Computed values

formula; case; method; remark; onsite force constant Φii of the cadmium atom along any direction [eV/Å²]
zincblende SiC; cadmium at the silicon position, charge -2; HSE06 hybrid DFT; from a small supercell, whose images affect the defect strongly; 16.3